Simulation summary

Task: estimate the r2SCAN result for YbNiIr (Imma, #74).
Answer: real part of the dielectric function at 633 nm -11 and imaginary dielectric function ε_2(633 nm) 20

Task: estimate the r2SCAN result for Ba2AgAu4Ge3 (P-4m2, #115).
Answer: partial DOS of Ba 5d states at E_F per eV and Ba atom 0.45, partial DOS of Ag 4d states at E_F per eV and Ag atom 0.042, partial DOS of Au 5d states at E_F per eV and Au atom 0.13, partial DOS of Ge 4s states at E_F per eV and Ge atom 0.051 and partial DOS of Ge 4p states at E_F per eV and Ge atom 0.62

Task: estimate the r2SCAN result for ScFeSi2 (Pbam, #55).
Answer: magnetization M 0.00 μ_B/atom

Task: estimate the r2SCAN result for TiTa5Sn2 (P-4m2).
Answer: heat of formation -0.11 eV atom⁻¹

Task: estimate the r2SCAN result for Sc2TeO6 (scandium tellurate) (P321, #150).
Answer: G 73.1 GPa, Young's modulus 191 GPa, Poisson coefficient 0.31, density ρ 4.88 g/cc, bulk modulus −V(∂P/∂V) 167 GPa and A_U 0.15

Task: estimate the r2SCAN result for Ba2Sn3O8 (C2/m, #12).
Answer: energy spacing of the two uppermost valence bands 0.32 eV

Q: What does r2SCAN give for Y2Sc (R3m, #160)?
A: The interband contribution to ε_2 at 3 eV is 9.8 and the interband contribution to ε_2 at 5 eV is 3.5.

Task: estimate the r2SCAN result for MgNi2RhN (P4/mmm, #123).
Answer: reflectivity at 450 nm 38 %, reflectivity at 550 nm 44 %, reflectivity at 633 nm 48 % and reflectivity at 650 nm 49 %